Computed values

OsIn3 (space group P42/mnm) / r²SCAN / ΔHf -0.1 eV/atom
IrPt4Ni3Si4 (space group Pm, monoclinic) / r²SCAN / ⟨dNN⟩ (Ir site, 5-fold coordination) 2.515 angstrom
SrSn2Te3 (space group P-3m1) / DFT-LDA / elastic stiffness constant C13 37.20 GPa / elastic stiffness constant C33 70.60 GPa / elastic stiffness constant C44 44.79 GPa / Hill-averaged Poisson ratio 0.257 / speed of sound (longitudinal, polycrystalline) 3.717 km/s / S-wave velocity of the polycrystalline material 2.125 km/s
MgPbZn2Te4 (space group Amm2, orthorhombic) / GGA-PBEsol / mean atomic volume 33 Å³/atom
Cd3Zn3Se5Te (space group P3m1, trigonal), (0001) in-plane biaxial strain of +1.6% / HSE (remark: doubtful: two programs disagree under PBEsol) / direction-averaged hole mass mh (harmonic mean) 0.344 m0
NbZrSTe3 (space group P3m1, trigonal) / optB88-vdW / DOS near EF (about ±0.2 eV) 0.751 states/eV per atom
TiCo (space group Pm-3m, cubic), [111] axis strained uniaxially by -1.2% / vdW-DF / mean atomic volume 14 Å³/atom
MgAu5Zn2 (space group I4/mmm) / GGA-PBEsol / DOS near EF (about ±0.2 eV) 0.232 states/eV per atom / Voigt–Reuss–Hill shear modulus 32.34 GPa / polycrystalline Young's modulus (Hill) 90.09 GPa / elastic stiffness constant C11 184.4 GPa / elastic stiffness constant C13 131.0 GPa / elastic stiffness constant C33 160.0 GPa